Simulation summary

We ran DFT-LDA on ScCd3C (Pm-3m) (remark: without LO-TO splitting) and found that its ω_max(Γ) is 405 cm-1.
We ran DFT-LDA on ZnSiN2 (R3m) (-2.4% biaxial strain in the (0001) plane) (remark: without LO-TO splitting) and found that its ω_max(Γ) is 1052 cm-1.
When rhombohedral ordered Sc0.5Ga0.5N (R-3m) is calculated with vdW-DF-cx, the volume per atom is 10.5 Å³/atom.
We ran DFT (PBEsol) on rhombohedral Pb3Ge3WO12 (R3) ((0001) in-plane biaxial strain of +1%) (remark: doubtful) and found that its m_e* is 2.23 m_e.
We ran DFT (PBEsol) on rhombohedral Mg2BVO6 (R3) and found that its m_e* is 2.85 m_e.
We ran vdW-DF on hexagonal B4N3P (P-6m2) and found that its calculated minimum vertical band gap is 0.156 eV.
We ran revPBE on tetragonal Sc2Ru3Fe3C2 (P-4m2) and found that its E_form is -0.21 eV atom⁻¹.
We ran vdW-DF-cx on orthorhombic ordered W0.5Mo0.5 (Cmme) (12 GPa) and found that its volume per atom is 15.1 Å³/atom.
We ran MACE-MPA-0 (machine-learned potential) on orthorhombic CaZn3O4 (Amm2) and found that its bulk modulus B_0 is 99 GPa.
We ran PET-OMAD-S (machine-learned potential) on tetragonal Ti6InAlC2 (P4/mmm) and found that its elastic stiffness c44 is 71.99 GPa.
We ran DFT (PBE) on orthorhombic ordered Sn0.5Si0.5O2 (C2221) and found that its volume per atom is 17.4 Å³/atom.
When orthorhombic Sc2HfGeO7 (Cmc21) is calculated with HSEsol, the calculated energy band gap is 3.34 eV.
When cubic Co2SiO4 (Fd-3m) (12 GPa) is calculated with DFT (PBE), the average DOS within approximately ±0.4 eV of the Fermi level is 0.565 states/eV per atom, the spin polarisation in the vicinity of the Fermi level is -95.88 % and the largest atomic spin magnetic moment is 2.583 Bohr magnetons. Measurements on Co2SiO4 (olivine, Pnma) at ambient pressure find an ordered moment of 3.86 μB (single crystal, for Co, 2.5 K, Co1 site (0,0,0), total moment, single-crystal neutron diffraction).
We ran DFT (PBE) on cubic Mg2HfSnO6 (Fm-3m) (4.5 GPa) (remark: doubtful) and found that its direction-averaged hole mass m_h (harmonic mean) is 1.490 m_e.
When trigonal AlBNP (P3m1) ((0001) in-plane biaxial strain of -1%) is calculated with DFT (PBE), the static ε_r is 10.2.
We ran PBE+D3(BJ) on monoclinic WMoS3Se (Cm) ((100) in-plane biaxial strain of +1.5%) and found that its volume per atom is 18.3 Å³/atom.